DFT results

formula	case	method	remark	long-range migration barrier from the deepest site (charge +1) [eV]
interstitial H in amorphous InGaZnO4 of low density (5.24 g/cm³)	168-atom sample no. 7	HSE06 (relaxed in HSE06)	a learned potential made the glass; the activation energy is too high, to judge by measurements	1.43